When Bi2ZnPtO6 (P21/c) is calculated with DFT-r2SCAN, the mean electron mass is 0.79 electron masses.